Simulation summary

Calculations on hexagonal ErSi₂ (erbium disilicide) (P6/mmm) with LDA yield a largest on-site spin moment of 2.534 μ_B.